Q: What does DFT-r2SCAN give for YIrSn [Pnma, No. 62]?
A: The vibrational Helmholtz free energy at 50 K is 22 meV per atom, the vibrational Helmholtz free energy at 100 K is 17 meV per atom, the vibrational Helmholtz free energy at 200 K is -8 meV per atom, the vibrational Helmholtz free energy at 298 K is -44 meV per atom, the vibrational Helmholtz free energy at 600 K is -199 meV per atom and the vibrational Helmholtz free energy at 1000 K is -464 meV per atom.

Q: What does r2SCAN+rVV10 give for CH10AlFN2O6P2 [Cmcm, No. 63]?
A: The vibrational Helmholtz free energy at 50 K is 196 meV per atom, the vibrational Helmholtz free energy at 100 K is 195 meV per atom, the vibrational Helmholtz free energy at 200 K is 191 meV per atom, the vibrational Helmholtz free energy at 298 K is 182 meV per atom, the vibrational Helmholtz free energy at 600 K is 133 meV per atom and the vibrational Helmholtz free energy at 1000 K is 30 meV per atom.

Q: What does DFT-r2SCAN give for C15 CaNi2?
A: The vibrational Helmholtz free energy at 50 K is 32 meV per atom, the vibrational Helmholtz free energy at 100 K is 29 meV per atom, the vibrational Helmholtz free energy at 200 K is 12 meV per atom, the vibrational Helmholtz free energy at 298 K is -16 meV per atom, the vibrational Helmholtz free energy at 600 K is -144 meV per atom and the vibrational Helmholtz free energy at 1000 K is -373 meV per atom.

Q: What does DFT-r2SCAN give for YScOSe2 [P4/nmm, No. 129]?
A: The vibrational Helmholtz free energy at 50 K is 39 meV per atom, the vibrational Helmholtz free energy at 100 K is 36 meV per atom, the vibrational Helmholtz free energy at 200 K is 19 meV per atom, the vibrational Helmholtz free energy at 298 K is -8 meV per atom, the vibrational Helmholtz free energy at 600 K is -133 meV per atom and the vibrational Helmholtz free energy at 1000 K is -355 meV per atom.

Task: estimate the DFT-r2SCAN result for SrAg2V4O12 [P4/nbm, No. 125].
Answer: vibrational Helmholtz free energy at 50 K 68 meV per atom, vibrational Helmholtz free energy at 100 K 65 meV per atom, vibrational Helmholtz free energy at 200 K 52 meV per atom, vibrational Helmholtz free energy at 298 K 32 meV per atom, vibrational Helmholtz free energy at 600 K -66 meV per atom and vibrational Helmholtz free energy at 1000 K -250 meV per atom

Q: What does DFT-r2SCAN give for Ca5As4P4 [C2/m]?
A: The vibrational Helmholtz free energy at 50 K is 37 meV per atom, the vibrational Helmholtz free energy at 100 K is 33 meV per atom, the vibrational Helmholtz free energy at 200 K is 17 meV per atom, the vibrational Helmholtz free energy at 298 K is -10 meV per atom, the vibrational Helmholtz free energy at 600 K is -134 meV per atom and the vibrational Helmholtz free energy at 1000 K is -357 meV per atom.

Task: estimate the DFT-r2SCAN result for SrCoOSe [P63mc, No. 186].
Answer: vibrational Helmholtz free energy at 50 K 39 meV per atom, vibrational Helmholtz free energy at 100 K 35 meV per atom, vibrational Helmholtz free energy at 200 K 18 meV per atom, vibrational Helmholtz free energy at 298 K -10 meV per atom, vibrational Helmholtz free energy at 600 K -135 meV per atom and vibrational Helmholtz free energy at 1000 K -359 meV per atom

Q: What does r2SCAN+U give for MnGeTeO6 [P312, No. 149]?
A: The vibrational Helmholtz free energy at 50 K is 75 meV per atom, the vibrational Helmholtz free energy at 100 K is 74 meV per atom, the vibrational Helmholtz free energy at 200 K is 67 meV per atom, the vibrational Helmholtz free energy at 298 K is 53 meV per atom, the vibrational Helmholtz free energy at 600 K is -23 meV per atom and the vibrational Helmholtz free energy at 1000 K is -179 meV per atom.

Q: What does r2SCAN+rVV10 give for C5H5ClCuN2O3 [C2/c, No. 15]?
A: The vibrational Helmholtz free energy at 50 K is 176 meV per atom, the vibrational Helmholtz free energy at 100 K is 175 meV per atom, the vibrational Helmholtz free energy at 200 K is 168 meV per atom, the vibrational Helmholtz free energy at 298 K is 157 meV per atom, the vibrational Helmholtz free energy at 600 K is 100 meV per atom and the vibrational Helmholtz free energy at 1000 K is -17 meV per atom.

Task: estimate the DFT-r2SCAN result for sodium antimonite [C2/c, No. 15].
Answer: vibrational Helmholtz free energy at 50 K 50 meV per atom, vibrational Helmholtz free energy at 100 K 46 meV per atom, vibrational Helmholtz free energy at 200 K 30 meV per atom, vibrational Helmholtz free energy at 298 K 5 meV per atom, vibrational Helmholtz free energy at 600 K -109 meV per atom and vibrational Helmholtz free energy at 1000 K -319 meV per atom

Q: What does DFT-r2SCAN give for MgAl2SiN4 [I-42m, No. 121]?
A: The vibrational Helmholtz free energy at 50 K is 99 meV per atom, the vibrational Helmholtz free energy at 100 K is 99 meV per atom, the vibrational Helmholtz free energy at 200 K is 96 meV per atom, the vibrational Helmholtz free energy at 298 K is 88 meV per atom, the vibrational Helmholtz free energy at 600 K is 34 meV per atom and the vibrational Helmholtz free energy at 1000 K is -87 meV per atom.

Task: estimate the r2SCAN+rVV10 result for Tl4PbI6 [Pbam].
Answer: vibrational Helmholtz free energy at 50 K 6 meV per atom, vibrational Helmholtz free energy at 100 K -8 meV per atom, vibrational Helmholtz free energy at 200 K -54 meV per atom, vibrational Helmholtz free energy at 298 K -111 meV per atom, vibrational Helmholtz free energy at 600 K -333 meV per atom and vibrational Helmholtz free energy at 1000 K -687 meV per atom

Task: estimate the DFT-r2SCAN result for Ca2Ti2SnO8 [C2/m, No. 12].
Answer: vibrational Helmholtz free energy at 50 K 68 meV per atom, vibrational Helmholtz free energy at 100 K 67 meV per atom, vibrational Helmholtz free energy at 200 K 59 meV per atom, vibrational Helmholtz free energy at 298 K 44 meV per atom, vibrational Helmholtz free energy at 600 K -37 meV per atom and vibrational Helmholtz free energy at 1000 K -201 meV per atom

Q: What does DFT-r2SCAN give for GeV4Se4S4 [F-43m]?
A: The vibrational Helmholtz free energy at 50 K is 40 meV per atom, the vibrational Helmholtz free energy at 100 K is 37 meV per atom, the vibrational Helmholtz free energy at 200 K is 22 meV per atom, the vibrational Helmholtz free energy at 298 K is -3 meV per atom, the vibrational Helmholtz free energy at 600 K is -120 meV per atom and the vibrational Helmholtz free energy at 1000 K is -334 meV per atom.

Q: What does DFT-r2SCAN give for Mn2CrSe3S [Cm, No. 8]?
A: The vibrational Helmholtz free energy at 50 K is 31 meV per atom, the vibrational Helmholtz free energy at 100 K is 27 meV per atom, the vibrational Helmholtz free energy at 200 K is 8 meV per atom, the vibrational Helmholtz free energy at 298 K is -22 meV per atom, the vibrational Helmholtz free energy at 600 K is -156 meV per atom and the vibrational Helmholtz free energy at 1000 K is -393 meV per atom.

Task: estimate the DFT-r2SCAN result for LaPS [Pnma, No. 62].
Answer: vibrational Helmholtz free energy at 50 K 37 meV per atom, vibrational Helmholtz free energy at 100 K 34 meV per atom, vibrational Helmholtz free energy at 200 K 18 meV per atom, vibrational Helmholtz free energy at 298 K -8 meV per atom, vibrational Helmholtz free energy at 600 K -131 meV per atom and vibrational Helmholtz free energy at 1000 K -352 meV per atom

Q: What does r2SCAN+rVV10 give for Sr5SnTe6 [C2/m, No. 12]?
A: The vibrational Helmholtz free energy at 50 K is 16 meV per atom, the vibrational Helmholtz free energy at 100 K is 8 meV per atom, the vibrational Helmholtz free energy at 200 K is -23 meV per atom, the vibrational Helmholtz free energy at 298 K is -66 meV per atom, the vibrational Helmholtz free energy at 600 K is -241 meV per atom and the vibrational Helmholtz free energy at 1000 K is -535 meV per atom.

Q: What does DFT-r2SCAN give for CaMgIn4S8 [R3m]?
A: The vibrational Helmholtz free energy at 50 K is 36 meV per atom, the vibrational Helmholtz free energy at 100 K is 32 meV per atom, the vibrational Helmholtz free energy at 200 K is 14 meV per atom, the vibrational Helmholtz free energy at 298 K is -14 meV per atom, the vibrational Helmholtz free energy at 600 K is -141 meV per atom and the vibrational Helmholtz free energy at 1000 K is -370 meV per atom.

Q: What does DFT-r2SCAN give for Ga3AlP4 [I-42m, No. 121]?
A: The vibrational Helmholtz free energy at 50 K is 49 meV per atom, the vibrational Helmholtz free energy at 100 K is 47 meV per atom, the vibrational Helmholtz free energy at 200 K is 35 meV per atom, the vibrational Helmholtz free energy at 298 K is 14 meV per atom, the vibrational Helmholtz free energy at 600 K is -89 meV per atom and the vibrational Helmholtz free energy at 1000 K is -283 meV per atom.

Task: estimate the DFT-r2SCAN result for Sc3AlO6 [Cmc21, No. 36].
Answer: vibrational Helmholtz free energy at 50 K 75 meV per atom, vibrational Helmholtz free energy at 100 K 75 meV per atom, vibrational Helmholtz free energy at 200 K 69 meV per atom, vibrational Helmholtz free energy at 298 K 56 meV per atom, vibrational Helmholtz free energy at 600 K -16 meV per atom and vibrational Helmholtz free energy at 1000 K -167 meV per atom

Task: estimate the DFT-r2SCAN result for Na2CoSe2 [Ibam, No. 72].
Answer: vibrational Helmholtz free energy at 50 K 25 meV per atom, vibrational Helmholtz free energy at 100 K 20 meV per atom, vibrational Helmholtz free energy at 200 K -4 meV per atom, vibrational Helmholtz free energy at 298 K -38 meV per atom, vibrational Helmholtz free energy at 600 K -188 meV per atom and vibrational Helmholtz free energy at 1000 K -447 meV per atom

Q: What does r2SCAN+U give for MnGaMoO6 [P42nm]?
A: The vibrational Helmholtz free energy at 50 K is 75 meV per atom, the vibrational Helmholtz free energy at 100 K is 75 meV per atom, the vibrational Helmholtz free energy at 200 K is 69 meV per atom, the vibrational Helmholtz free energy at 298 K is 56 meV per atom, the vibrational Helmholtz free energy at 600 K is -16 meV per atom and the vibrational Helmholtz free energy at 1000 K is -166 meV per atom.

Task: estimate the r2SCAN+rVV10 result for MnTa2S6 [C2/m].
Answer: vibrational Helmholtz free energy at 50 K 45 meV per atom, vibrational Helmholtz free energy at 100 K 42 meV per atom, vibrational Helmholtz free energy at 200 K 29 meV per atom, vibrational Helmholtz free energy at 298 K 7 meV per atom, vibrational Helmholtz free energy at 600 K -102 meV per atom and vibrational Helmholtz free energy at 1000 K -305 meV per atom

Q: What does DFT-r2SCAN give for YbPdH3 [Pm-3m, No. 221]?
A: The vibrational Helmholtz free energy at 50 K is 97 meV per atom, the vibrational Helmholtz free energy at 100 K is 94 meV per atom, the vibrational Helmholtz free energy at 200 K is 82 meV per atom, the vibrational Helmholtz free energy at 298 K is 64 meV per atom, the vibrational Helmholtz free energy at 600 K is -21 meV per atom and the vibrational Helmholtz free energy at 1000 K is -184 meV per atom.